DFT results

H–Si(100)(2×1) with one Si–H bond per dimer atom, N atom (in C3CoNO4; bonded to O and Co, and to Si of the surface) of reacted Co(CO)3(NO) (inserted into a surface Si-Si bond), coverage 0.85 per nm² by r²SCAN+rVV10 (remark: other products may be lower) -> interatomic distance between bonded N and O atoms 1.44 Å, interatomic distance between bonded N and Co atoms 1.78 Å, N–Si bond length to the surface 1.78 Å, vertical position with respect to the top non-H surface atom prior to adsorption 1.2 Å
ordered Hf0.5Zr0.5O2 [Pc, #7], N on the O site, polar orthorhombic phase, Hf and Zr in alternate (001) planes, charge +1, at a 3-fold site of O, C1 symmetry by PBEsol at r²SCAN's lattice -> N–O bond length at the defect 1.517 Å
baddeleyite-type hafnium oxide, N on the O site, charge +2, at a 3-fold site of O, C1 symmetry by RPBE at r²SCAN's lattice -> N–O bond length at the defect 1.409 Å
bixbyite indium oxide, complex formed by N on the O site and Si on the In site, charge +3, C1 symmetry by PBEsol at r²SCAN's lattice -> N–O bond length at the defect 1.354 Å, ⟨d(Si–O)⟩ over 2 O neighbors of the defect Si 1.742 Å
α-quartz SiO2 [P3221], Hf on Si's site next to N on O's site, charge +2, C1 symmetry by HSE06 at r²SCAN's lattice -> N–O bond length at the defect 1.311 Å